DFT results

compound & symmetry & case & method & remark & result \\
\hline
N₈Nb₃Ti₅ & P1̄, no. 2 & - & r2SCAN & - & D(E) averaged from about 0.4 eV below to about 0.4 eV above E_F 0.444 states/eV per atom \\
Ga₄La₂PdRh₃ & C222, no. 21 & Sn_Ga center (site 1 of 3), 1 out of 12 & HSE06 & - & D(E) averaged from about 0.4 eV below to about 0.4 eV above E_F 0.494 states/eV per atom \\
WAl5 & C2/c & Mo substituting for W, 1 in 6 & r2SCAN+SOC & - & D(E) averaged from about 0.4 eV below to about 0.4 eV above E_F 0.252 states/eV per atom \\
AlNb₈ & Fmmm, no. 69 & - & SCAN & - & D(E) averaged from about 0.4 eV below to about 0.4 eV above E_F 1.003 states/eV per atom \\
Zr2InGa2 & P4/mbm & Si substituting for Ga, 25% Si & PBEsol & - & D(E) averaged from about 0.4 eV below to about 0.4 eV above E_F 0.583 states/eV per atom \\
Ag₅Eu & P6/mmm, no. 191 & - & PBEsol+SOC & - & D(E) averaged from about 0.4 eV below to about 0.4 eV above E_F 1.256 states/eV per atom; highest spin moment of any atom 6.553 Bohr magnetons; maximum on-site orbital magnetic moment (absolute value) 0.358 Bohr magnetons \\
Ir14PtAl3 & Pm & far pair & SG4 & - & D(E) averaged from about 0.4 eV below to about 0.4 eV above E_F 0.870 states/eV per atom \\
Cu₂GaPt₅ & Pbam, no. 55 & Pd_Cu center, 1 out of 8 & r2SCAN+rVV10+SOC & - & D(E) averaged from about 0.4 eV below to about 0.4 eV above E_F 0.640 states/eV per atom \\
CuIrMg₃Y₃Zn & P3, no. 143 & - & r2SCAN & - & D(E) averaged from about 0.4 eV below to about 0.4 eV above E_F 0.747 states/eV per atom \\
Cr₂Nb₂Ti₃ & C2/m, no. 12 & - & HSE06 & - & D(E) averaged from about 0.4 eV below to about 0.4 eV above E_F 0.826 states/eV per atom \\
rock-salt InAs & Fm-3m & neutral Fe interstitial, 32-atom cell & HISS & - & D(E) averaged from about 0.4 eV below to about 0.4 eV above E_F 0.349 states/eV per atom; spin polarization near the Fermi level 7.92 %; total spin moment m_s of the cell 4.014 Bohr magnetons; highest spin moment of any atom 3.281 Bohr magnetons \\
ReSiTa & P31m, no. 157 & vanadium-on-Ta substitution, 1 out of 9 & optB86b-vdW & - & D(E) averaged from about 0.4 eV below to about 0.4 eV above E_F 0.607 states/eV per atom \\
CrMnV₄ & P4/mmm, no. 123 & - & r2SCAN+rVV10 & - & D(E) averaged from about 0.4 eV below to about 0.4 eV above E_F 0.847 states/eV per atom \\
CaGe₂Pd₄ & P4₂/mnm, no. 136 & Ag_Pd center, 1 out of 16 & HSE06 & - & D(E) averaged from about 0.4 eV below to about 0.4 eV above E_F 0.373 states/eV per atom \\
Mg2Ga & P31c & Ge substituting for Ga (9-fold site), 1 in 18 & PBEsol & doubtful: the cells may differ in a second way, such as a distortion that only some of them made, so their differences needn't come from the stated change & D(E) averaged from about 0.4 eV below to about 0.4 eV above E_F 0.333 states/eV per atom \\
Y3PdNiCuAl3 & P3 & neutral Ni interstitial, 27-atom cell & r2SCAN & - & D(E) averaged from about 0.4 eV below to about 0.4 eV above E_F 0.604 states/eV per atom \\